DFT results

Q: What does r2SCAN on r2SCAN+rVV10 geometries give for the reaction Si-O + NH3 → Si-NH2 + H-O of one molecule with one Si-O bond in ZrSiO4 in non-crystalline form (reaction at Si in 4-fold O coordination, cleaving a representative 1.68 Å bond to O that is linked to 2 Si and 1 Zr at 87° and 123° to the cleaved bond) (remark: barely checked against measurements; a learned potential made the glass; other bonds change too; probably about 0.2 eV too low, to judge by coupled cluster on molecules; the search is unsure in glasses with a metal; the highest of 3 saddles; a higher saddle may lie on the way)?
A: The transition-state energy (relative to the free gas and the empty glass) is 2.56 eV.